Simulation summary

With PBEsol, we obtain for rutile-type IrO2 ((001)-plane biaxial strain: +2.4%, cell clamped out of plane) an electronic density of states near the Fermi level (within about 0.2 eV) of 0.515 states/eV per atom, a ħω_p (directional average) of 3.772 eV, a Drude plasma frequency for light polarized in the basal plane of 4.071 eV, a ħω_p,c of 3.087 eV, a mean ρ0 × λ over crystal directions of 12.22 10⁻¹⁶ Ω m² and a ρ0λ within the basal plane of 10.94 10⁻¹⁶ Ω m².
Calculations on anti-CdI2-type Ag2F (+1% axial strain in the [1-100] direction) with r²SCAN yield an electronic density of states near the Fermi level (within about 0.2 eV) of 0.113 states/eV per atom, a ħω_p (directional average) of 4.772 eV, a mean ρ0 × λ over crystal directions of 23.48 10⁻¹⁶ Ω m², an E_strain of 0.246 meV atom⁻¹ and a tension-positive uniaxial stress of 0.560 GPa.
Calculations on barium lead arsenide (BaPb2As2) (No. 164) (with the lattice vectors of BaCd2As2) with PBEsol yield an electronic density of states near the Fermi level (within about 0.2 eV) of 0.235 states/eV per atom.
Calculations on Pd with RPBE yield an electronic density of states near the Fermi level (within about 0.2 eV) of 2.099 states/eV per atom and a mean Fermi velocity ⟨vF⟩ of 2.926 10⁵ m/s.
With rev-vdW-DF2, we obtain for yttrium lead carbide (Y3PbC) (No. 221) an electronic density of states near the Fermi level (within about 0.2 eV) of 0.455 states/eV per atom.
Calculations on Ta2VMoC2 (P3m1) with r²SCAN yield an electronic density of states near the Fermi level (within about 0.2 eV) of 0.411 states/eV per atom, a shear modulus (VRH average) of 134.4 GPa, an isotropic Young's modulus in the Voigt–Reuss–Hill (VRH) scheme of 344.3 GPa, a C11 of 483.7 GPa, a C12 of 158.7 GPa and a C13 of 146.4 GPa.
Calculations on hexagonal WC (No. 187) with r²SCAN yield an electronic density of states near the Fermi level (within about 0.2 eV) of 0.131 states/eV per atom, a ħω_p (directional average) of 3.121 eV, a Drude plasma frequency for light polarized in the basal plane of 3.148 eV, a ħω_p,c of 3.068 eV, a mean ρ0 × λ over crystal directions of 28.31 10⁻¹⁶ Ω m² and a ρ0λ within the basal plane of 26.76 10⁻¹⁶ Ω m².
Calculations on strontium rhodium phosphide (SrRh2P2) (No. 139) with PBEsol yield an electronic density of states near the Fermi level (within about 0.2 eV) of 0.584 states/eV per atom, a shear modulus (VRH average) of 43.45 GPa, an isotropic Young's modulus in the Voigt–Reuss–Hill (VRH) scheme of 113.2 GPa, a C11 of 200.1 GPa, a C12 of 83.84 GPa and a C13 of 65.68 GPa.
Calculations on WC-type TaN (+3% axial strain in the [0001] direction) with LDA yield an electronic density of states near the Fermi level (within about 0.2 eV) of 0.034 states/eV per atom, an E_strain of 22.96 meV atom⁻¹ and a tension-positive uniaxial stress of 23.21 GPa.
With PBE, we obtain for hexagonal TaB2 an electronic density of states near the Fermi level (within about 0.2 eV) of 0.338 states/eV per atom, a mean Fermi velocity ⟨vF⟩ of 8.604 10⁵ m/s, a ħω_p (directional average) of 9.030 eV, a Drude plasma frequency for light polarized in the basal plane of 8.908 eV, a ħω_p,c of 9.271 eV and a mean ρ0 × λ over crystal directions of 5.802 10⁻¹⁶ Ω m².
With BLYP, we obtain for NiRhAl2 (P4/mmm) an electronic density of states near the Fermi level (within about 0.2 eV) of 0.450 states/eV per atom, a mean Fermi velocity ⟨vF⟩ of 4.653 10⁵ m/s, a ħω_p (directional average) of 5.139 eV, a Drude plasma frequency for light polarized in the basal plane of 5.142 eV, a ħω_p,c of 5.134 eV and a mean ρ0 × λ over crystal directions of 11.16 10⁻¹⁶ Ω m².
Calculations on titanium molybdenum nitride (TiMoN) (No. 119) with PBE yield an electronic density of states near the Fermi level (within about 0.2 eV) of 0.551 states/eV per atom.
Calculations on B1 YS with WC yield an electronic density of states near the Fermi level (within about 0.2 eV) of 0.444 states/eV per atom, a mean Fermi velocity ⟨vF⟩ of 8.933 10⁵ m/s, a ħω_p (directional average) of 6.969 eV and a mean ρ0 × λ over crystal directions of 9.697 10⁻¹⁶ Ω m².
With r²SCAN, we obtain for TiHfCP (No. 156) an electronic density of states near the Fermi level (within about 0.2 eV) of 0.548 states/eV per atom, a mean Fermi velocity ⟨vF⟩ of 3.060 10⁵ m/s, a ħω_p (directional average) of 3.478 eV, a Drude plasma frequency for light polarized in the basal plane of 3.626 eV, a ħω_p,c of 3.159 eV and a mean ρ0 × λ over crystal directions of 13.90 10⁻¹⁶ Ω m².
With PBEsol, we obtain for CoPtAgAl3 (P4mm) an electronic density of states near the Fermi level (within about 0.2 eV) of 0.348 states/eV per atom, a spin polarisation near the Fermi level of 0.92 % and a max. atomic spin moment ms of 0.630 Bohr magnetons.
Calculations on WSiC2 (No. 115) with AM05 yield an electronic density of states near the Fermi level (within about 0.2 eV) of 0.680 states/eV per atom and a mean Fermi velocity ⟨vF⟩ of 4.002 10⁵ m/s.